{"compound": "cubic MoRu₂Zn", "space_group": "Fm3̄m", "method": "r²SCAN", "bulk modulus B [GPa]": 264}
{"compound": "triclinic C₄H₈N₁₀S₈", "space_group": "P1̄", "method": "rVV10", "bulk modulus B [GPa]": 21}
{"compound": "tetragonal Al₄CuPt₅", "space_group": "P4/mmm", "method": "HSE06", "remark": "doubtful: the cell is unstable against strain in DFT", "bulk modulus B [GPa]": 201}
{"compound": "rock-salt barium sulfide", "method": "PBEsol", "bulk modulus B [GPa]": 46, "lab value": "bulk modulus = 55.1 GPa (powder, isothermal, pressure derivative assumed 5.5, static compression)"}
{"compound": "hexagonal PdS₂Ti", "space_group": "P6̄m2", "method": "PBEsol", "bulk modulus B [GPa]": 103}
{"compound": "rhombohedral BiBr₆InNa₂", "space_group": "R3", "method": "PBEsol", "bulk modulus B [GPa]": 17}
{"compound": "tetragonal Au₂Nb₂Ta", "space_group": "I4/mmm", "method": "r²SCAN", "bulk modulus B [GPa]": 193}
{"compound": "orthorhombic As₄PbSnZn₂", "space_group": "Ama2", "method": "SevenNet-0 (machine-learned potential)", "bulk modulus B [GPa]": 49}